Calculated properties

According to r2SCAN, Mn4CoZnN2 (space group P-6m2) has a modulus of elasticity in shear of 89.1 GPa, a Young modulus of 216 GPa, a Poisson's ratio (μ) of 0.21, a theoretical density of 6.84 g/cm^3, a bulk modulus (K) of 125 GPa and a universal anisotropy index A^U of 0.02.
According to r2SCAN, Ir2AuZn3 (space group Cmmm) has a modulus of elasticity in shear of 77.2 GPa, a Young modulus of 205 GPa, a Poisson's ratio (μ) of 0.33, a theoretical density of 15.3 g/cm^3, a bulk modulus (K) of 198 GPa and a universal anisotropy index A^U of 0.71.
According to r²SCAN+rVV10, Cs3BS3 (space group P2_1/c) has a modulus of elasticity in shear of 8.5 GPa, a Young modulus of 22.0 GPa, a Poisson's ratio (μ) of 0.29, a theoretical density of 3.70 g/cm^3, a bulk modulus (K) of 16.2 GPa and a universal anisotropy index A^U of 0.98.
According to r2SCAN, TaNbCo2 (space group P2_1/m) has a modulus of elasticity in shear of 80.5 GPa, a Young modulus of 213 GPa, a Poisson's ratio (μ) of 0.33, a theoretical density of 11.4 g/cm^3, a bulk modulus (K) of 204 GPa and a universal anisotropy index A^U of 2.0.
According to r2SCAN, NaCu(SO4)F (space group C2/c) has a modulus of elasticity in shear of 26.2 GPa, a Young modulus of 67.9 GPa, a Poisson's ratio (μ) of 0.30, a theoretical density of 3.59 g/cm^3, a bulk modulus (K) of 51.2 GPa and a universal anisotropy index A^U of 1.6.
At the r2SCAN level, Nb3WMo (space group C2/m) shows a modulus of elasticity in shear of 65.3 GPa, a Young modulus of 178 GPa, a Poisson's ratio (μ) of 0.36, a theoretical density of 10.9 g/cm^3, a bulk modulus (K) of 219 GPa and a universal anisotropy index A^U of 1.2.
According to r2SCAN, SnVSe2 (space group P-6m2) has a modulus of elasticity in shear of 24.3 GPa, a Young modulus of 63.1 GPa, a Poisson's ratio (μ) of 0.30, a theoretical density of 6.03 g/cm^3, a bulk modulus (K) of 52.3 GPa and a universal anisotropy index A^U of 4.1.
According to r2SCAN, Sr4MgZn2 (space group R-3m) has a modulus of elasticity in shear of 9.7 GPa, a Young modulus of 24.9 GPa, a Poisson's ratio (μ) of 0.29, a theoretical density of 3.37 g/cm^3, a bulk modulus (K) of 19.7 GPa and a universal anisotropy index A^U of 0.78.